DFT results

Formula & System & Functional & Remark & d(Al–C) [Å] & Distance from adsorbate Al to the bonded surface Cl atom [Å] & Height along the surface normal, measured from the adsorbate-free slab's topmost heavy atom [Å] \\
\hline
Si(100)-(2×1), with one Cl on each dimer atom & Al atom (in C2H6Al; bonded to 2 C, and to Cl of the surface) of reacted AlMe3 (split into C2H6AlCl (with Cl from the slab, with no bond to the surface) and CH3 (on Si)), coverage 0.85 per nm² & r2SCAN+rVV10 & other products may be lower & 1.94 & 2.12 & 2.8 \\